{"formula": "Mg7ZnO8", "sg": "#10", "case": "+3.6% shear strain between [100] and [010]", "xc": "LDA", "computed electronic band gap [eV]": 3.85}
{"formula": "BaLi2SnSe4", "sg": "P-42c", "xc": "LAK", "computed electronic band gap [eV]": 1.31, "experiment": "BaLi2SnSe4 (tetragonal, I-42m): band gap 2.18 eV"}